Simulation summary

- A-type lanthanum(III) oxide, substitutional Co impurity at the La site (CoLa), charge +1, spin 5/2, about C3v symmetry, nucleus: La with 7 O at 2.32 to 2.72 Å, 3.35 Å from the atom with the most spin, mean of 3 alike: DD-PBE0 on HSE06 geometries (remark: hardly checked against measurements for such a metal; the isotropic part lacks core polarization) isotropic hyperfine constant a_iso of ¹³⁹La 8.20 MHz, b(¹³⁹La) (A∥ = a_iso + 2b) 1.99 MHz
- hafnium dioxide (HfO₂) in Pca2₁, substitutional La impurity at the Hf site (LaHf), charge 0, spin 1/2, about C1 symmetry, nucleus: La with 8 O at 2.29 to 2.97 Å, part of the defect, 2.32 Å from the atom with the most spin: r2SCAN on HSE06 geometries (remark: a lower, rearranged state exists; the electron may be partly the host's own; the isotropic part lacks core polarization) isotropic hyperfine constant a_iso of ¹³⁹La 129 MHz, b(¹³⁹La) (A∥ = a_iso + 2b) 53.6 MHz
- ordered Hf₀.₅Zr₀.₅O₂ in Pc, defect pair of a substitutional La impurity at the Zr site and a substitutional N impurity at the O site (LaZr–NO), polar orthorhombic phase, Hf and Zr in alternate (001) planes, charge +1, spin 1/2, on the O site with 2 Hf and 2 Zr at a mean 2.19 Å, about C1 symmetry, nucleus: La with 7 O at 2.26 to 2.73 Å and 1 N at 2.67 Å, part of the defect, 2.67 Å from the atom with the most spin: DFT-HSE06 (remark: the isotropic part lacks core polarization) isotropic hyperfine constant a_iso of ¹³⁹La -9.02 MHz, b(¹³⁹La) (A∥ = a_iso + 2b) -2.47 MHz